DFT results

Compound & Case & Method & Remark & Result \\
\hline
amorphous HfO2 with 6.7 F per nm² & reaction F* + HfCl4 → Cl* + HfFCl3, 1.19 nm² cell, gas at 10 Pa & transition-state theory on r²SCAN+rVV10 & this method missed its lab check on sticking probabilities; one patch of a glass that a learned potential made; the saddle may be that of another motion; the slab has a lower form & log10 of the reverse rate constant in s⁻¹ (250 °C) 6.4 \\
clean Ru(0001) & reaction [C6H8]H* + RuO4 → [C6H8]ORuO2(OH)* at a full inhibitor layer of 1-hexyne (bound by BuCCH → C6H9* + ½ H2; 6.3 per nm²), 1.57 nm² slab cell, gas phase at 10 Pa & transition-state theory on optB88-vdW//r²SCAN+rVV10 & not checked against measurements; an unconfirmed saddle; with estimated vibrations & log10 of the reverse rate constant in s⁻¹ (250 °C) -4.2; log10 of the reaction probability per collision (250 °C) -8.5 \\
clean W(110) & reaction [C4H9S]* + SiH2I2 → I* + [C4H9S]SiH2I* at a full inhibitor layer of butanethiol (bound by BuSH → C4H9S* + ½ H2; 6.1 per nm²), less one molecule per cell,, 1.48 nm² slab cell, gas phase at 10 Pa & transition-state theory on optB88-vdW//r²SCAN+rVV10 & not checked against measurements; a product has no bond to the surface, and might desorb; from a constrained structure, not a true saddle; other bonds change too; the reference layer relaxed to a lower form; the top may be a constrained point on the way into the layer; with estimated vibrations & log10 of the reverse rate constant in s⁻¹ (400 °C) -2.3 \\
hydroxylated m-ZrO$_2$($\bar{1}$11) slab carrying 4.5 bridging OH per nm² & reaction O-H* + MoO2(acac)2 → O-MoO2(acac)* + Hacac (MoO2(acac)2 = bis(acetylacetonato)dioxomolybdenum), 1.33 nm² slab cell, gas phase at 10 Pa & transition-state theory on HSE06-D3(BJ)//r²SCAN+rVV10 & r2SCAN+rVV10 missed its lab check on sticking probabilities; with estimated vibrations & log10 of the reverse rate constant in s⁻¹ (250 °C) -4.2; log10 of the reaction probability per collision (250 °C) 0.0 \\
clean Cu(111) & reaction Ru(tmm)(CO)3 → Ru(tmm)(CO)2* + CO* (Ru(tmm)(CO)3 = tricarbonyl(trimethylenemethane)ruthenium) at a full inhibitor layer of hexafluoroacetylacetone (enol) (bound by Hhfac → C5HO2F6* + ½ H2; 2.7 per nm²), less one molecule per cell,, 1.48 nm² slab cell, gas phase at 10 Pa & transition-state theory on rev-vdW-DF2//r²SCAN+rVV10 & not checked against measurements; the inhibitors move aside, over an unknown barrier; with estimated vibrations & log10 of the reverse rate constant in s⁻¹ (250 °C) 5.5; log10 of the forward rate per site in s⁻¹, ignoring the reverse reaction (250 °C) -0.2 \\
amorphous Al$_2$O$_3$ surface with an OH density of 7.2 nm⁻² & reaction O-H* + GaCl3 → O-GaCl2* + HCl at a full inhibitor layer of (dimethylamino)trimethylsilane (bound by SiMe3(NMe2) + H* → SiC3H9* + C2H7N; 2.7 per nm²), 1.11 nm² slab cell, gas phase at 10 Pa & transition-state theory on r²SCAN+rVV10 & not checked against measurements; one patch of a glass that a learned potential made; the slab has a lower form; with estimated vibrations & log10 of the reverse rate constant in s⁻¹ (250 °C) 9.1; Arrhenius activation energy of desorption of the gaseous product (250 °C) 0.26 eV; log10 of the prefactor of desorption of the gaseous product in s⁻¹ (250 °C) 15.0 \\
pristine (100) surface of TiN & reaction [C4H9S]* + InMe3 → Me* + [C4H9S]InMe2 (InMe3 = trimethylindium) at a full inhibitor layer of butanethiol (bound by BuSH → C4H9S* + ½ H2; 5.6 per nm²), less one molecule per cell,, 1.78 nm² slab cell, gas phase at 10 Pa & transition-state theory on rev-vdW-DF2//r²SCAN+rVV10 & not checked against measurements; from a constrained structure, not a true saddle; in the adsorbed product the ligand only bridges to the surface; the products lie above the transition state; the reference layer relaxed to a lower form; the top may be a constrained point on the way into the layer; with estimated vibrations & log10 of the reverse rate constant in s⁻¹ (250 °C) 11.9 \\
amorphous Si3N4 with 4.3 NH2 and 4.3 NH per nm² & reaction C8H18O3P* + H2 → OctPO3H2 + H* at a full inhibitor layer of octylphosphonic acid (bound by OctPO3H2 + NH2* → PC8H18O3* + NH3; 4.3 per nm²), 1.16 nm² cell, gas at 10 Pa & transition-state theory on ωB97M-V//r²SCAN+rVV10 & r2SCAN+rVV10 missed its lab check on layers' densities and losses; its edge-sharing tetrahedra may be unusually reactive; one patch of a glass that a learned potential made; the slab has a lower form & log10 of the reverse rate constant in s⁻¹ (250 °C) -3.4; Arrhenius activation energy of desorption of the gaseous product (250 °C) 2.35 eV; log10 of the rate constant of desorption of the gaseous product in s⁻¹ (250 °C) -1.9; log10 of the reaction probability per collision (250 °C) -29.0 \\